First-principles data

paired Nb_W and F_Se substitutionals at adjacent sites in free-standing monolayer 2H-WSe2
functional: rev-vdW-DF2
remark: not checked against measurements
formation energy when neutral (from bcc Nb, F2 gas, bcc W and solid Se): -2.76 eV

(Cl_S)_2 complex on adjacent sites across the thickness of a free-standing 2H-WS2 single layer
functional: r2SCAN+rVV10
remark: not checked against measurements
formation energy in the neutral charge state with gas-phase Cl2 and α-S as references: 2.64 eV

Fe_Pt point defect in suspended monolayer 1T-PtS2
functional: HSE06 hybrid DFT
remark: a hybrid suits the metal reservoir poorly; not checked against measurements
formation energy when neutral (from bcc Fe and fcc Pt): 0.81 eV

interstitial Zr inside the layer in free-standing monolayer ZrNCl (β)
functional: rev-vdW-DF2
remark: the same atoms are lower as another defect; not checked against measurements
formation energy in the 0 charge state from hcp Zr: 3.32 eV